compound; functional; V/N [Å^3/atom]
delafossite PdCoO2; HSEsol+SOC; 9.9